We ran PBEsol+DMFT on NaAgRuCl6 (space group P312, #149) and found that its maximum PM-phase persistent d-shell moment is 1.740 Bohr magnetons and its largest instantaneous d-electron local moment is 2.117 Bohr magnetons. When RuFeCoGa (space group F-43m) is calculated with HSE06, the density of electronic states g(E) within roughly 0.4 eV on either side of the Fermi level is 0.482 states/eV per atom, the spin polarisation near the Fermi level is -38.26 % and the max. atomic spin moment ms is 3.286 Bohr magnetons.